Calculations on a neutral Nb-on-Ti antisite in Ti4Nb4Zn in I4/mmm (27-atom cell, from the pure elements) with HSE06 (remark: doubtful: it includes the strain energy of another functional's geometry) yield a defect formation energy of -0.19 eV.

With PBEsol, we obtain for a neutral Pd vacancy in Pd2NiZn in P4/mmm (32-atom cell, from the pure elements) a defect formation energy of 1.69 eV.

Calculations on Va$_{\mathrm{Ta}}^{0}$ in WTa$_{2}$Ge$_{3}$Si$_{3}$ in C2, monoclinic (27-site supercell, all Δμ = 0 relative to the elemental phases) with MACE-MPA-0 (machine-learned potential) yield a defect formation energy of 2.31 eV.

Calculations on a neutral Ga interstitial in Ba3Ru4Ga4 in I-42m (33-atom cell, from the pure elements) with r2SCAN+D3(BJ)-ATM (remark: doubtful: it includes the strain energy of another functional's geometry) yield a defect formation energy of 1.19 eV.

With HSE06, we obtain for a neutral Zn interstitial in Na2CaZn2O4 in C2/m (27-atom cell, from the pure elements) (remark: doubtful: it includes the strain energy of another functional's geometry) a defect formation energy of 2.12 eV.

Calculations on the neutral hydrogen interstitial (H_i) in monoclinic Cu2UP2O10 in C2/m, #12 (30-atom cell, from the pure elements) with PBEsol yield a defect formation energy of -0.90 eV.

Calculations on a neutral Si vacancy in Hg4SiSe6 in Cc (44-atom cell, from the pure elements) with r2SCAN yield a defect formation energy of 2.95 eV.

Calculations on Mn$_{\mathrm{Au}}^{0}$ (site 1 of 4) in AgAu$_{9}$Mn$_{2}$ in P4/mmm, tetragonal (24-site supercell, all Δμ = 0 relative to the elemental phases) with SOGGA (remark: not the ground state; doubtful: it includes the strain energy of another functional's geometry) yield a defect formation energy of 0.17 eV.